According to rSCAN, V4GaGe (P4/mmm) has a calculated E_gap of 0.00 eV. According to GGA-PBEsol, CsAgS (P4/nmm) has a modulus of rigidity (Hill average) of 13.34 GPa, a Hill Young's modulus E_H of 33.76 GPa, a C11 of 51.85 GPa, a C12 of 11.20 GPa and a C13 of 17.39 GPa.